DFT results

gallium(III) phosphide, Te_{P}-V_{P} pair, charge +1, spin 1/2, about C1 symmetry, nucleus: P with 4 Ga at 2.35 to 2.43 Å, 5.78 Å from the atom with the most spin
functional: DD-PBE0 on HSE06 geometries
remark: this charge is never the stable one; the isotropic part lacks core polarization
³¹P isotropic hyperfine interaction a_iso: 117 MHz
axial hyperfine parameter b of phosphorus-31 (with A∥ = a + 2b): 7.70 MHz